With DFT (PBEsol), we obtain for the (001) surface of B20 CoSi (space group P213) (8.8 Å film) a specific surface energy of 2.24 J/m^2. With PBE+D3, we obtain for the (001) surface plane of orthorhombic BaCO3 (space group Pnma) (8.9 Å film) (remark: doubtful: it includes the strain energy of another functional's geometry) a specific surface energy of 0.67 J/m^2. With DFT (PBE), we obtain for the (111) surface of HfRh3 (space group Pm-3m) (9.1 Å film) a specific surface energy of 2.10 J/m^2. With PET-OMat-S (machine-learned potential), we obtain for the (11-20) surface plane of rhombohedral CGePb2 (space group R3m) (8.2 Å film) a specific surface energy of 0.66 J/m^2. Calculations on the (110) surface of Mn2CdSi (space group P4/mmm) (3.9 Å film) with PET-OMat-S (machine-learned potential) yield a specific surface energy of 1.10 J/m^2. With DFT (PBEsol), we obtain for the (100) surface plane of monoclinic O4TiZr (space group C2/m) (10.1 Å film) a specific surface energy of 1.19 J/m^2. With r2SCAN meta-GGA, we obtain for the (100) surface plane of tetragonal Co2Si2Zr (space group I4/mmm) (5.6 Å film) (remark: doubtful: it includes the strain energy of another functional's geometry) a specific surface energy of 2.80 J/m^2. With DFT (PBE), we obtain for the (010) surface plane of orthorhombic N3Ti2Zr (space group Immm) (8.8 Å film) a specific surface energy of 1.28 J/m^2. Calculations on the (001) surface plane of tetragonal InN5Sc4 (space group I4/m) (6.8 Å film) with DFT (PBE) (remark: doubtful: it includes the strain energy of another functional's geometry) yield a specific surface energy of 1.01 J/m^2. Calculations on the (11-20) surface of Be2YNbSi2 (space group P-3m1) (7.5 Å film) with PET-OMat-S (machine-learned potential) yield a specific surface energy of 1.60 J/m^2. With DFT (PBEsol), we obtain for the (010) surface plane of orthorhombic CoCuV (space group Imm2) (3.5 Å film) a specific surface energy of 2.91 J/m^2. Calculations on the (111) surface of La3Sn (space group Pm-3m) (5.8 Å film) with DFT (PBE) yield a specific surface energy of 0.72 J/m^2.